Compound; Symmetry; System; Method; Remark; Result
CoPt5; Cmmm; (010) surface, 11.6 Å film; N12; -; "N(E) within ~0.2 eV of E_F 1.404 states/eV per atom; spin polarisation in the vicinity of the Fermi level -34.28 %; maximum spin magnetic moment on a single atom 1.933 Bohr magnetons"
MgY2Se3; I4/mmm; (001) surface, 8.6 Å film; GGA-PBEsol; -; N(E) within ~0.2 eV of E_F 0.538 states/eV per atom
Ru2Co2CuAl5; P4/mmm; (110) surface, 8.4 Å film; HSE; -; N(E) within ~0.2 eV of E_F 0.368 states/eV per atom
tetragonal Sc5Ag4Zn (101); P4/mmm; t_film = 6.6 Å; r²SCAN+D3(BJ)-ATM; doubtful; N(E) within ~0.2 eV of E_F 0.781 states/eV per atom
trigonal Ni2InGa2 (0001); P-3m1; t_film = 9.7 Å; r²SCAN; -; N(E) within ~0.2 eV of E_F 0.334 states/eV per atom
tetragonal Y3AgZn2; P4/mmm; -; r²SCAN+D3(BJ); -; N(E) within ~0.2 eV of E_F 0.774 states/eV per atom
tetragonal Ir4Cu (101); I4/m; t_film = 12.8 Å; r²SCAN; -; N(E) within ~0.2 eV of E_F 0.873 states/eV per atom
tetragonal WVO4 (110); I41md; t_film = 7.1 Å; HSE; -; N(E) within ~0.2 eV of E_F 0.175 states/eV per atom
rhombohedral BaPdAg2 (10-10); R-3m; t_film = 8.0 Å; HSEsol; -; N(E) within ~0.2 eV of E_F 0.294 states/eV per atom
tetragonal BaPdSi3 (100); I4mm; t_film = 6.6 Å; LDA; -; N(E) within ~0.2 eV of E_F 0.561 states/eV per atom
TiV2Ir; F-43m; (110) surface, 6.4 Å film; GGA-PBEsol; -; N(E) within ~0.2 eV of E_F 1.333 states/eV per atom
orthorhombic Ti3Mo; Imma; -; GGA-PBEsol; -; N(E) within ~0.2 eV of E_F 1.389 states/eV per atom